Calculations on the Ga_Sn–Ga_Sn pair in rutile tin(IV) oxide in P4_2/mnm (charge -1, spin 1/2, about Cs symmetry, nucleus: Sn with 6 O at 2.05 to 2.10 Å, 3.64 Å from the atom with the most spin) with HSE06 yield an atomic spin population (Voronoi partitioning) of 0.000 electrons.
Calculations on the reaction Ni(acac)* → Ni* + acac* on Ni/Si-terminated NiSi(010) (axes b < a < c) (acac: acetylacetonate) with harmonic transition-state theory on optB88-vdW//rev-vdW-DF2 (remark: the same calculation in rev-vdW-DF2 missed its lab check on barriers; the surface itself rearranges; no saddle was found on the path) yield a log10 of the forward rate coefficient in s⁻¹ at 200 °C of 6.9, a log10 of the forward rate coefficient in s⁻¹ at 300 °C of 8.3, a log10 of the forward rate coefficient in s⁻¹ at 400 °C of 9.2 and a log10 of the reverse rate constant in s⁻¹ at 300 °C, per site at unit coverages of -3.3.
With r2SCAN, we obtain for interstitial H near the interface of HfO2 on In-terminated InAs(001) (4.7 Å into the amorphous HfO2 from interface 2, the lower cation-terminated (001) face of InAs against HfO2, bonded to 1 O at charge +1, bonded to 2 Hf at charge -1) (remark: one site in one model; one charge is only metastable; the same calculation in HSE06 missed its lab check) a thermodynamic charge transition level ε(+1/0) referenced to the InAs valence band maximum of 2.43 eV, a thermodynamic charge transition level ε(+1/-1) referenced to the InAs valence band maximum of 0.88 eV and a thermodynamic charge transition level ε(0/-1) referenced to the InAs valence band maximum of -0.67 eV.
With r²SCAN ΔSCF on HSE06 geometries, we obtain for an Al atom (bonded to 5 O at 1.74 to 1.90 Å; 2.5 Å from the defect's centre; 4.8 Å into the amorphous Al2O3 from the interface) at an O vacancy (charge +2; 3.7 Å into the amorphous Al2O3 from the interface) in a stack of amorphous SiO2 with an amorphous Al2O3 overlayer (remark: atoms' shifts narrowly missed their lab check; one small model of the interface; includes a wider rearrangement of the stack; the frozen core made Al's shifts 12% off in test molecules) an Al 2p CLS vs. mean BE inside defect-free a-Al2O3 of 0.94 eV.
Calculations on the band of the O-H stretch of weakly hydrogen-bonded OH bonded to Si (the higher in wavenumber of 2 such; 2 modes per cell) at the reacting site before the step O-H* + Hf(NEtMe)4 → O-Hf(NEtMe)3* + HNEtMe on Q³ α-cristobalite SiO2(101) surface (4.9 SiOH nm⁻²) (simulation cell of 1.6 nm²) with r²SCAN+rVV10 (remark: such values missed their lab check in r2SCAN+rVV10; rough for a hydrogen-bonded group) yield an anharmonic wavenumber ν̃_anh (Morse approximation) of 3582 cm-1.
With r²SCAN+rVV10, we obtain for tetragonal (P42/nmc) HfO2 with Al on 12.5% of the cation sites and Mo on 6.25% of the cation sites (stress-free, one quasi-random Hf26Al4Mo2O64 cell) (remark: the tetragonal cell is distorted, and is tetragonal only on average) an average AIM (Bader) charge of Al of 2.59 e, an average AIM (Bader) charge of Hf of 2.73 e, an average AIM (Bader) charge of Mo of 2.85 e and an average AIM (Bader) charge of O of -1.36 e.
Calculations on AlN in the flat-layer P6_3/mmc-type hexagonal structure (planarity imposed), with Ca on 8.33% and Hf on 8.33% of cation sites (Al40Ca4Hf4N48 SQS supercell, one configuration, coherent with wurtzite (0001) at +2% biaxial strain) with r2SCAN (remark: not checked against measurements) yield an energy relative to the wurtzite film of 243.8 meV per formula unit.
Calculations on an intermediate of the gas-phase ligand exchange Zr(N(CH3)2)4 + AlH3 → ZrH(N(CH3)2)3 + AlH2(N(CH3)2) (2S+1 = 1, both reactant-side and product-side bonds present) with PW6B95-D3(BJ)//ωB97X-D3(BJ) (remark: not checked against measurements) yield a ΔH(298 K) relative to separated reactants of -173.2 kJ/mol.
With HSE06-D3//r²SCAN+rVV10, we obtain for Ta(NtBu)(NEt2)3 adsorbed on bare GaN(10-10) (not dissociated, surface concentration 0.55E14 cm-2) (remark: not checked against measurements; partly dissociated, with a bond stretched by over 18%) an adsorption energy, defined as E(adsorbate/surface) − E(surface) − E(free adsorbate) of -4.03 eV.
With HSE06, we obtain for a Si dangling bond (backed by two Si and one Ge) with added NH2 near the interface of HfO2/SiO2 on Si0.75Ge0.25(001) strained to Si (distance into Si0.75Ge0.25 from interface 1: 0.5 Å (upper (001) face of Si0.75Ge0.25, SiO2 overlayer)) (remark: one site in one model; its depth differs with its charge) a net magnetic moment (spin only) in charge state 0 of 0.00 μB.
With LC-ωPBE-D3(BJ)/SMD//B3LYP-D4, we obtain for the aqueous cleavage of the W-O bond of WO2(OH)-OWO2OH (a cluster model of WO3) by OH⁻ (6 further explicit waters, etchant at 1 mol/L, hydrolysis) (remark: this method missed its lab check; the change with temperature is unreliable; the metal has fewer neighbors than in many solids, so may react far more easily than its film; the metal may hold too few waters; ωB97M-V's barriers on metals are below measured ones; forms with a further bridge, which can be much lower, were left out) a log10 of the Eyring rate constant per bond (s⁻¹) at 80 °C and 1 M etchant of 7.0.
With r2SCAN, we obtain for interstitial C near the polar-face SiO2/4H-SiC interfaces, model 3 (0.6 Å into the amorphous SiO2 from interface 2, the C face, (000-1), of 4H-SiC against SiO2, bonded to 1 C + 1 O at charge +2, bonded to 1 C + 1 H + 2 Si at charge -2, Fermi level at the VBM of 4H-SiC, against graphite) (remark: one site in one model; includes a wider rearrangement of the stack; not checked against measurements) a formation energy, charge state 0 of 2.89 eV.
Calculations on an O atom (bonded to 3 Ga; 2.90 Å from the defect) at interstitial H (charge -1; as H on metal; nearest metals Ga at 1.5 Å, Zn at 2.0 Å, Ga at 3.0 Å, Ga at 3.3 Å and Ga at 3.3 Å) in a-GaZnO (Ga:Zn = 5:1) with LAK on r²SCAN geometries (remark: such values missed their lab check; a learned potential made the glass; usually not the lowest form at this charge; includes a lasting rearrangement of the glass) yield a C_Q (e²qQ/h) of ¹⁷O of 5.86 MHz.
With PBEsol ΔSCF on HSE06 geometries, we obtain for an O atom (bonded to 1 Si at 1.69 Å, 1 Ga at 1.87 Å and 1 In at 2.33 Å; 3.0 Å from the defect's centre; 0.1 Å into the amorphous InGaZnO4 from the interface) at an O vacancy with added S (charge 0; 1.5 Å into the amorphous InGaZnO4 from the interface) in a stack of amorphous SiO2 on amorphous InGaZnO4 (remark: atoms' shifts narrowly missed their lab check; one small model of the interface) an O 1s CLS vs. mean BE inside defect-free a-InGaZnO4 of 1.04 eV, an O 1s initial-state shift with respect to the average binding energy in the interior of the amorphous InGaZnO4 without the defect of 0.30 eV and a final-state contribution to the O 1s core-level shift relative to the mean line inside defect-free amorphous InGaZnO4 of 0.74 eV.
Calculations on the S_C–F_i pair in 4H-carborundum (4H polytype, charge 0, spin 1/2, on the hexagonal site of C, about Cs symmetry, nucleus: Si with 4 C at 1.88 to 1.89 Å, 2.73 Å from the atom with the most spin) with HSE06 (remark: probably depends on the cell's size; the isotropic part lacks core polarization) yield a Si-29 contact hyperfine constant of 4.96 MHz and an axial component b of the ²⁹Si hyperfine tensor (A∥ = a + 2b) of -2.14 MHz.
Calculations on silicon atoms randomly occupying aluminum lattice sites in copper dialuminide in I4/mcm (defect-to-lattice-site ratio 6.2:100, corresponding to 9% of the aluminum positions) with r²SCAN on PBEsol geometries yield a DOS at EF of 0.29 states/(eV atom).